Computed values

Task: estimate the r2SCAN meta-GGA result for the Cs$_{4}$Al$_{2}$O$_{6}$(001) surface (space group C2/m) (remark: perhaps lowered by a distortion).
Answer: specific surface energy 0.34 J/m²

Task: estimate the r2SCAN meta-GGA result for AlCaSi (space group Pnma).
Answer: elastic shear modulus 29 GPa and Young's modulus 74 GPa

Q: What does HSE06 hybrid DFT give for Nb$_{2}$Al$_{2}$O$_{7}$ (space group C2/m)?
A: The computed band gap is 0.61 eV.

Task: estimate the r2SCAN meta-GGA result for Y$_{2}$Si$_{2}$O$_{7}$ (space group P4$_{1}$2$_{1}$2).
Answer: bulk modulus B 158 GPa
Experiment gives Y2Si2O7 (γ, P21/c) a bulk modulus of 112 GPa (ceramic).

Q: What does r2SCAN+rVV10 give for the Al$_{3}$GaZn$_{12}$Sb$_{8}$Te$_{10}$(011) surface (space group P1) (remark: may be polar)?
A: The specific surface energy is 0.54 J/m².

Q: What does r2SCAN+rVV10 give for IrPdCu$_{5}$Te$_{7}$ (space group R3m)?
A: The density ρ is 8.73 g/cm^3, the energy relative to competing phases is 119 meV per atom, the cohesive energy (E$_{coh}$) is 3.66 eV/atom and the density of states at the Fermi level is 0.47 per eV per atom.

Q: What does r2SCAN meta-GGA give for the Be$_{17}$Ti$_{2}$(0001) surface (space group R$\bar{3}$m)?
A: The specific surface energy is 2.53 J/m².

Task: estimate the r2SCAN meta-GGA result for Be6Ge2SiO12 (space group P-1).
Answer: formation energy per atom -2.65 eV/atom